DFT results

baddeleyite-type HfO2, Hf-vacancy-assisted migration of Hf-site Ti, path: the lowest for long-range travel along one line, charge -4 by PBEsol (remark: a rival form or path lies close; not checked against measurements) → migration volume (positive if pressure raises the barrier) 1.2 Å³, slope of the migration barrier with tensile biaxial strain in the (001) plane -92 meV/%, slope of the migration barrier with tensile strain under uniaxial stress along [100] -10 meV/%
4H-SiC, Ga diffusing interstitially, path: the lowest for long-range travel within one plane, charge +3 by HSE06 (remark: a rival form or path lies close; not checked against measurements) → migration volume (positive if pressure raises the barrier) 1.6 Å³, slope of the migration barrier with tensile biaxial strain in the (001) plane 84 meV/%, slope of the migration barrier with tensile strain under uniaxial stress along [100] (minimum over orientations) 3 meV/%, slope of the migration barrier with tensile strain under uniaxial stress along [100] (maximum over orientations) 65 meV/%
Si-I, C diffusing interstitially, path: the lowest for long-range travel, charge 0 by HSE06 (remark: the same calculation in r2SCAN missed its lab check) → migration volume (positive if pressure raises the barrier) -5.2 Å³, slope of the migration barrier with tensile biaxial strain in the (001) plane (minimum over orientations) -91 meV/%, slope of the migration barrier with tensile biaxial strain in the (001) plane (maximum over orientations) 105 meV/%, slope of the migration barrier with tensile strain under uniaxial stress along [110] (minimum over orientations) -52 meV/%, slope of the migration barrier with tensile strain under uniaxial stress along [110] (maximum over orientations) 96 meV/%